DFT results

Crystal	Space group	Method	Formation enthalpy [eV/atom]
Mn2NiNa3O6	C2, monoclinic	GGA-PBE	-1.54
AlGaCs2H4	Pmc21, orthorhombic	r²SCAN	-0.29
Rb3MoBr6	R-3c	r2SCAN+rVV10	-1.53
OsCrF8	C2/m, monoclinic	r2SCAN+U	-2.25
SrCrSi4O10	P4/ncc	r2SCAN+U	-3.05
HfBr2F	C2/m, monoclinic	r2SCAN+rVV10	-2.27
Ni2ZrS	P63/mmc, hexagonal	GGA-PBE	-0.52
SnMgLi2S4	Pc, monoclinic	r²SCAN	-1.22